Task: estimate the r2SCAN result for rhombohedral CaNi4O8 [#166] ((0001)-plane biaxial strain: +1%).
Answer: largest local spin magnetic moment μ_spin 1.690 μ_B, strain-induced change in total energy 2.423 meV per atom and mean biaxial stress (tension positive) 3.272 GPa

Q: What does HSE06 give for orthorhombic ordered W0.5Mo1.5Nb [#65]?
A: The E_f is -0.1 eV atom⁻¹.